First-principles data

When sodium ferrite (NaFeO₂) in P4₁2₁2, #92 (P212121 before optimization) is calculated with GGA-PBEsol (remark: not the ground state), the E_f is -1.38 eV per atom. Experiment gives Na2Fe2O4 (phase not stated) a formation enthalpy of -1330.5 kJ/mol (298 K).

When lead calcium ruthenium oxide (PbCaRu₂O₆) in I-42m, #121 is calculated with WC, the net spin moment is 0.33 μ_B/atom.